Simulation summary

When orthorhombic Al3PAs2 in Imm2, No. 44 is calculated with DFT (PBEsol), the incompressibility is 77 GPa.
We ran DFT (PBEsol) on tetragonal rubidium aluminate (RbAlO2) in I-42d, No. 122 and found that its incompressibility is 73 GPa.
We ran DFT (PBEsol) on cubic MgTiCu4 in F-43m, No. 216 and found that its incompressibility is 132 GPa.
When orthorhombic HfWSi in Ima2, No. 46 is calculated with DFT (PBEsol), the incompressibility is 209 GPa.
When rhombohedral Ge3Pb3C2 in R3m, No. 160 is calculated with MACE-MPA-0 (machine-learned potential), the incompressibility is 41 GPa.
We ran PET-OMat-S (machine-learned potential) on hexagonal LuSc3B8 in P6/mmm, No. 191 and found that its incompressibility is 174 GPa.
When CdCuAg4 in C2/m is calculated with HSE06 hybrid DFT, the incompressibility is 89 GPa.
We ran DFT (PBEsol) on chalcopyrite cadmium germanium phosphide in I-42d, No. 122 and found that its incompressibility is 73 GPa.
We ran DFT (PBEsol) on cubic Ra2ZrTiO6 in Fm-3m, No. 225 and found that its incompressibility is 168 GPa.
When CuIn2BiSe2 in I-4m2 is calculated with DFT (PBEsol), the incompressibility is 50 GPa.
When rhombohedral Sc2ZnAl3 in R-3m, No. 166 is calculated with DFT (PBEsol), the incompressibility is 93 GPa.
We ran DFT (PBEsol) on orthorhombic TiPtAu2 in Cmcm, No. 63 and found that its incompressibility is 200 GPa.
We ran PET-OMAD-S+D3(BJ) (machine-learned potential) on cubic Ba6ZrSe8 in Fm-3m, No. 225 and found that its incompressibility is 39 GPa.
We ran DFT (PBEsol) on tetragonal Sc3Rh2Ag in P4/mmm, No. 123 and found that its incompressibility is 121 GPa.
When LuSc3S4F4 in I4mm is calculated with PBE0+SOC, the incompressibility is 125 GPa.
When orthorhombic Mg5TeSe4 in Immm, No. 71 is calculated with DFT (PBEsol), the incompressibility is 61 GPa.
When tetragonal Ba4SSe3 in P4/mmm, No. 123 is calculated with DFT (PBEsol), the incompressibility is 42 GPa.
We ran DFT (PBEsol) on cubic MgIrAgIn in F-43m, No. 216 and found that its incompressibility is 130 GPa.
We ran PET-MAD-S 1.6 (machine-learned potential) on BaScAgTe3 in Cmcm and found that its incompressibility is 40 GPa.
We ran DFT (PBEsol) on BaPtAl2 in R-3m and found that its incompressibility is 62 GPa.
We ran DFT (PBEsol) on cubic HfPtNiZn in F-43m, No. 216 and found that its incompressibility is 184 GPa.
When monoclinic Bi4S5Te in C2/m, No. 12 is calculated with PET-OMAD-S (machine-learned potential), the incompressibility is 21 GPa.
When tetragonal MnAg2 in P4/nmm, No. 129 is calculated with r2SCAN meta-GGA (remark: not the ground state), the incompressibility is 69 GPa.
When tetragonal Zn5Cu4 in I4/mmm, No. 139 is calculated with MACE-MPA-0 (machine-learned potential), the incompressibility is 101 GPa.